Cu3Er3Sb4 (space group I-43d) by r²SCAN -> density of states effective mass for electrons 0.41 m_0, effective density of states at the conduction band edge at 300 K 6.7e+18 cm^-3, energy separation between the two lowest conduction bands 0.00 eV, hole eff. mass 0.89 m_0, hole DOS effective mass 4.0 m_0, effective density of states in the valence band at 300 K 2e+20 cm^-3
Al2MgSe4 (space group I-4) by r2SCAN+rVV10 -> density of states effective mass for electrons 0.54 m_0, effective density of states at the conduction band edge at 300 K 9.9e+18 cm^-3, energy separation between the two lowest conduction bands 0.05 eV, hole eff. mass 2.1 m_0, hole DOS effective mass 11 m_0, effective density of states in the valence band at 300 K 9.6e+20 cm^-3
CsFeCr2O8 (space group P-3) by r2SCAN+U -> density of states effective mass for electrons 6.2 m_0, effective density of states at the conduction band edge at 300 K 3.9e+20 cm^-3, energy difference from the first conduction band to the next with the same spin 0.11 eV, hole eff. mass 6.4 m_0, hole DOS effective mass 7.0 m_0, effective density of states in the valence band at 300 K 4.7e+20 cm^-3
Ga2CsH3P2O10 (space group P2_1/c) by r²SCAN -> density of states effective mass for electrons 0.48 m_0, effective density of states at the conduction band edge at 300 K 8.4e+18 cm^-3, energy separation between the two lowest conduction bands 0.32 eV, hole eff. mass 5.3 m_0, hole DOS effective mass 7.3 m_0, effective density of states in the valence band at 300 K 4.9e+20 cm^-3
BaMo2O2(P2O7)2 (space group P21/c) by r2SCAN+U -> density of states effective mass for electrons 23 m_0, effective density of states at the conduction band edge at 300 K 2.7e+21 cm^-3, energy difference from the first conduction band to the next with the same spin 0.00 eV, hole eff. mass 44 m_0, hole DOS effective mass 18 m_0, effective density of states in the valence band at 300 K 1.9e+21 cm^-3
green phase CuHo2BaO5 by r²SCAN -> density of states effective mass for electrons 12 m_0, effective density of states at the conduction band edge at 300 K 1e+21 cm^-3, energy difference from the first conduction band to the next with the same spin 0.00 eV, hole eff. mass 16 m_0, hole DOS effective mass 13 m_0, effective density of states in the valence band at 300 K 1.2e+21 cm^-3
CrGaIn2Cl6 (space group R-3) by r2SCAN+U+rVV10 -> density of states effective mass for electrons 5.3 m_0, effective density of states at the conduction band edge at 300 K 3.1e+20 cm^-3, energy difference from the first conduction band to the next with the same spin 0.02 eV, hole eff. mass 2.0 m_0, hole DOS effective mass 2.2 m_0, effective density of states in the valence band at 300 K 8.3e+19 cm^-3
Na3TiP3O9N (space group P1) by r2SCAN+U -> density of states effective mass for electrons 11 m_0, effective density of states at the conduction band edge at 300 K 9e+20 cm^-3, energy difference from the first conduction band to the next with the same spin 0.00 eV, energy separation to the opposite-spin conduction band minimum 0.63 eV, hole DOS effective mass 15 m_0, effective density of states in the valence band at 300 K 1.5e+21 cm^-3
C18H15AlCl3P (space group P-1) by r2SCAN+rVV10 -> density of states effective mass for electrons 6.3 m_0, effective density of states at the conduction band edge at 300 K 4e+20 cm^-3, energy separation between the two lowest conduction bands 0.00 eV, hole eff. mass 16 m_0, hole DOS effective mass 11 m_0, effective density of states in the valence band at 300 K 8.6e+20 cm^-3
Mn3TeO8 (space group Cmc2_1) by r2SCAN+U -> density of states effective mass for electrons 7.5 m_0, effective density of states at the conduction band edge at 300 K 5.2e+20 cm^-3, energy difference from the first conduction band to the next with the same spin 0.00 eV, hole eff. mass 5.7 m_0, hole DOS effective mass 5.6 m_0, effective density of states in the valence band at 300 K 3.3e+20 cm^-3
Fe2CuRbBr8 (space group C2/m) by r2SCAN+U+rVV10 -> density of states effective mass for electrons 6.2 m_0, effective density of states at the conduction band edge at 300 K 3.9e+20 cm^-3, energy difference from the first conduction band to the next with the same spin 0.03 eV, hole eff. mass 12 m_0, hole DOS effective mass 7.8 m_0, effective density of states in the valence band at 300 K 5.5e+20 cm^-3
WBaF6 (space group C2/m) by r2SCAN+U -> density of states effective mass for electrons 21 m_0, effective density of states at the conduction band edge at 300 K 2.5e+21 cm^-3, energy difference from the first conduction band to the next with the same spin 1.96 eV, energy separation to the opposite-spin conduction band minimum 1.01 eV, hole eff. mass 12 m_0, hole DOS effective mass 6.3 m_0
Ga2BaPo4 (space group I422) by r2SCAN+rVV10 -> density of states effective mass for electrons 0.19 m_0, effective density of states at the conduction band edge at 300 K 2.1e+18 cm^-3, energy separation between the two lowest conduction bands 2.09 eV, hole eff. mass 0.26 m_0, hole DOS effective mass 0.43 m_0, effective density of states in the valence band at 300 K 7e+18 cm^-3
K3Sc3ZrS8 (space group R-3m) by r²SCAN -> density of states effective mass for electrons 0.86 m_0, effective density of states at the conduction band edge at 300 K 2e+19 cm^-3, energy separation between the two lowest conduction bands 0.12 eV, hole eff. mass 0.73 m_0, hole DOS effective mass 1.9 m_0, effective density of states in the valence band at 300 K 6.7e+19 cm^-3
KAlB4H16 (space group Fddd) by r²SCAN -> density of states effective mass for electrons 2.6 m_0, effective density of states at the conduction band edge at 300 K 1.1e+20 cm^-3, energy separation between the two lowest conduction bands 0.00 eV, hole eff. mass 3.8 m_0, hole DOS effective mass 6.8 m_0, effective density of states in the valence band at 300 K 4.4e+20 cm^-3
V2PaBa3O9 (space group Cm) by r2SCAN+U -> density of states effective mass for electrons 7.9 m_0, effective density of states at the conduction band edge at 300 K 5.6e+20 cm^-3, energy difference from the first conduction band to the next with the same spin 0.02 eV, energy separation to the opposite-spin conduction band minimum 0.74 eV, hole eff. mass 2.7 m_0, hole DOS effective mass 3.4 m_0
MoCs2Cl4F2 (space group C2/m) by r2SCAN+U+rVV10 -> density of states effective mass for electrons 17 m_0, effective density of states at the conduction band edge at 300 K 1.8e+21 cm^-3, energy difference from the first conduction band to the next with the same spin 1.06 eV, hole eff. mass 19 m_0, hole DOS effective mass 9.9 m_0, effective density of states in the valence band at 300 K 7.8e+20 cm^-3
K2GeTeS2 (space group C2/m) by r2SCAN+rVV10 -> density of states effective mass for electrons 0.95 m_0, effective density of states at the conduction band edge at 300 K 2.3e+19 cm^-3, energy separation between the two lowest conduction bands 0.80 eV, hole eff. mass 1.2 m_0, hole DOS effective mass 1.2 m_0, effective density of states in the valence band at 300 K 3.2e+19 cm^-3
MnMgY2O6 (space group P2_1/c) by r2SCAN+U -> density of states effective mass for electrons 3.2 m_0, effective density of states at the conduction band edge at 300 K 1.4e+20 cm^-3, energy difference from the first conduction band to the next with the same spin 0.00 eV, energy separation to the opposite-spin conduction band minimum 0.68 eV, hole eff. mass 4.2 m_0, hole DOS effective mass 6.8 m_0
Cs2In2Bi2O (space group C2/m) by r2SCAN+rVV10 -> density of states effective mass for electrons 0.61 m_0, effective density of states at the conduction band edge at 300 K 1.2e+19 cm^-3, energy separation between the two lowest conduction bands 0.67 eV, hole eff. mass 0.92 m_0, hole DOS effective mass 1.3 m_0, effective density of states in the valence band at 300 K 3.7e+19 cm^-3
SnNaCs2OF5 (space group I4mm) by r²SCAN -> density of states effective mass for electrons 0.57 m_0, effective density of states at the conduction band edge at 300 K 1.1e+19 cm^-3, energy separation between the two lowest conduction bands 2.85 eV, hole eff. mass 2.4 m_0, hole DOS effective mass 15 m_0, effective density of states in the valence band at 300 K 1.4e+21 cm^-3
GaPt2Hf2Sb (space group I-42d) by r²SCAN -> density of states effective mass for electrons 0.98 m_0, effective density of states at the conduction band edge at 300 K 2.4e+19 cm^-3, energy separation between the two lowest conduction bands 0.00 eV, hole eff. mass 0.74 m_0, hole DOS effective mass 3.0 m_0, effective density of states in the valence band at 300 K 1.3e+20 cm^-3
Rb3NaSe2O6 (space group P-3m1) by r²SCAN -> density of states effective mass for electrons 2.2 m_0, effective density of states at the conduction band edge at 300 K 8.4e+19 cm^-3, energy separation between the two lowest conduction bands 0.63 eV, hole eff. mass 13 m_0, hole DOS effective mass 14 m_0, effective density of states in the valence band at 300 K 1.3e+21 cm^-3
FePSe (space group P2_1/c) by r²SCAN -> density of states effective mass for electrons 5.9 m_0, effective density of states at the conduction band edge at 300 K 3.6e+20 cm^-3, energy separation between the two lowest conduction bands 0.00 eV, hole eff. mass 3.6 m_0, hole DOS effective mass 12 m_0, effective density of states in the valence band at 300 K 1e+21 cm^-3
BiK4F (space group Cmcm) by r2SCAN+rVV10 -> density of states effective mass for electrons 0.16 m_0, effective density of states at the conduction band edge at 300 K 1.6e+18 cm^-3, energy separation between the two lowest conduction bands 0.95 eV, hole eff. mass 1.2 m_0, hole DOS effective mass 2.0 m_0, effective density of states in the valence band at 300 K 7.2e+19 cm^-3
KNaTe (space group Pnma) by r2SCAN+rVV10 -> density of states effective mass for electrons 0.24 m_0, effective density of states at the conduction band edge at 300 K 2.9e+18 cm^-3, energy separation between the two lowest conduction bands 0.90 eV, hole eff. mass 1.5 m_0, hole DOS effective mass 1.8 m_0, effective density of states in the valence band at 300 K 6e+19 cm^-3
LaBa2SbO6 (space group Pn-3) by r²SCAN -> density of states effective mass for electrons 0.64 m_0, effective density of states at the conduction band edge at 300 K 1.3e+19 cm^-3, energy separation between the two lowest conduction bands 0.04 eV, hole eff. mass 2.8 m_0, hole DOS effective mass 6.8 m_0, effective density of states in the valence band at 300 K 4.4e+20 cm^-3
luzonite-type GaIn3As4 (space group P-43m) by r2SCAN+rVV10 -> density of states effective mass for electrons 0.022 m_0, effective density of states at the conduction band edge at 300 K 8.3e+16 cm^-3, energy separation between the two lowest conduction bands 1.44 eV, hole eff. mass 0.45 m_0, hole DOS effective mass 1.5 m_0, effective density of states in the valence band at 300 K 4.6e+19 cm^-3
Pa2CoBiO8 (space group I-4) by r2SCAN+U -> density of states effective mass for electrons 25 m_0, effective density of states at the conduction band edge at 300 K 3.2e+21 cm^-3, energy difference from the first conduction band to the next with the same spin 0.25 eV, hole eff. mass 1.2 m_0, hole DOS effective mass 3.3 m_0, effective density of states in the valence band at 300 K 1.5e+20 cm^-3
NaNpWO4(SO4) (space group C2) by r²SCAN -> density of states effective mass for electrons 4.8 m_0, effective density of states at the conduction band edge at 300 K 2.6e+20 cm^-3, energy difference from the first conduction band to the next with the same spin 0.11 eV, hole DOS effective mass 23 m_0, effective density of states in the valence band at 300 K 2.7e+21 cm^-3, VB1–VB2 splitting in the spin channel of the VBM 0.04 eV
Ba3AlO4F (space group Pnma) by r²SCAN -> density of states effective mass for electrons 0.91 m_0, effective density of states at the conduction band edge at 300 K 2.2e+19 cm^-3, energy separation between the two lowest conduction bands 0.27 eV, hole eff. mass 3.8 m_0, hole DOS effective mass 7.8 m_0, effective density of states in the valence band at 300 K 5.5e+20 cm^-3
MnRbCs2F6 (space group I4/m) by r2SCAN+U -> density of states effective mass for electrons 5.8 m_0, effective density of states at the conduction band edge at 300 K 3.5e+20 cm^-3, energy difference from the first conduction band to the next with the same spin 3.22 eV, energy separation to the opposite-spin conduction band minimum 2.04 eV, hole eff. mass 4.2 m_0, hole DOS effective mass 8.1 m_0